Simulation summary

DFT (PBEsol) run on Rb2PoCl6 (I4/m) finished: static k value = 8
DFT (PBEsol) run on NaUO4 (R-3m), neutral uranium vacancy, 24-atom supercell (remark: doubtful) finished: density of states N(E) averaged over approximately E_F ± 0.4 eV = 0.559 states/eV per atom, spin polarization around the Fermi energy = -8.81 %, total spin magnetic moment of the cell = 7.695 μB
v2-sregTM run on (001)-oriented Mn2Ge surface (I4/mmm), thickness t = 6.1 Å finished: density of states N(E) averaged over approximately E_F ± 0.2 eV = 0.441 states/eV per atom, spin polarization around the Fermi energy = 22.57 %, highest spin magnetic moment among all atomic sites = 3.044 μB
SevenNet-0 (machine-learned potential) run on (11-20)-oriented Nb4InC2P surface (P-6m2), thickness t = 8.0 Å finished: surface energy per unit area = 1.9 J/m^2
hybrid DFT (HSE06) run on (100)-oriented Mg2Cd3Se2Te3 surface (Imm2), thickness t = 8.9 Å (remark: doubtful: the cells may differ in a second way, such as a distortion that only some of them made, so their differences needn't come from the stated change) finished: calculated bandgap energy = 2.4 eV
DFT (r2SCAN) run on Y3PtIn5 (P-62m), (10-10) surface, 19.2 Å film finished: density of states N(E) averaged over approximately E_F ± 0.2 eV = 0.417 states/eV per atom
SOGGA run on Sr3Au2Sn (P4/mmm) finished: density of states N(E) averaged over approximately E_F ± 0.2 eV = 0.550 states/eV per atom
PBEsol+D3(BJ) run on KBrF4 (I4/mcm), cesium replacing potassium, 1/4 substitution finished: ΔE_sub = 0.2 eV